Calculated properties

thermal atomic layer deposition of NiSi<sub>2</sub> on the silicon-terminated (111) surface of NiSi<sub>2</sub> from Ni(TMEDA)Cl<sub>2</sub> followed by Si<sub>2</sub>H<sub>6</sub>, doses: 10 Pa for 2 s then 100 Pa for 10 s, with 5 s purges, tmeda: tetramethylethylenediamine by a mean-field microkinetic model on RPBE//rev-vdW-DF2 (worse than guessing on published processes) (remark: this model missed its lab check; growth from the precursor alone may be false; the model has no sink for the precursor's carbon, so any that stays limits growth; some by-products' volatility is assumed; the precursor may be bound too weakly, as this method favours another spin; saturation is unsure, as dense layers rebuild the surface; no growth of NiSi2; that may be false, as this functional puts deposition too far uphill; not yet steady) → net number of Ni atoms deposited per unit area per cycle at 200 °C -0.015 atoms/nm², net number of Si atoms deposited per unit area per cycle at 200 °C -0.017 atoms/nm², net number of Ni atoms deposited per unit area per cycle at 300 °C 0.00 atoms/nm², net number of Si atoms deposited per unit area per cycle at 300 °C 0.00 atoms/nm², net number of Ni atoms deposited per unit area per cycle at 400 °C 0.071 atoms/nm², net number of Si atoms deposited per unit area per cycle at 400 °C 0.016 atoms/nm²
thermal ALD of Ni2Si on Ni-terminated δ-Ni2Si(100) (axes b < a < c) from Ni(CH2CHCH2)Cp, then SiCl4, then H2, doses: 10 Pa for 2 s then 100 Pa for 10 s then 100 Pa for 10 s, with 5 s purges by a mean-field microkinetic model on rev-vdW-DF2 (worse than guessing on published processes) (remark: this model missed its lab check; growth from the precursor alone may be false; the precursor already loosens a ligand as it lands; the model has no sink for the precursor's carbon, so any that stays limits growth; self-limited growth) → net number of Ni atoms deposited per unit area per cycle at 200 °C 2.4 atoms/nm², net number of Si atoms deposited per unit area per cycle at 200 °C 1.0 atoms/nm²
thermal ALD, film: NiSi, starting surface: NiSi(111), mixed Ni/Si termination, pulse sequence: NiCl<sub>2</sub>, SiH<sub>2</sub>I<sub>2</sub>, doses: 10 Pa for 2 s then 100 Pa for 10 s, with 5 s purges by a mean-field microkinetic model on rev-vdW-DF2 (worse than guessing on published processes) (remark: this model missed its lab check; growth from the precursor alone may be false; some by-products' volatility is assumed; no growth of NiSi, with solid NiCl2 favoured; that may be false, as this functional puts deposition too far uphill; not yet steady; growth may be false, as a reactant would probably just condense) → net number of Ni atoms deposited per unit area per cycle at 100 °C 0.026 atoms/nm², net number of Si atoms deposited per unit area per cycle at 100 °C 0.00 atoms/nm²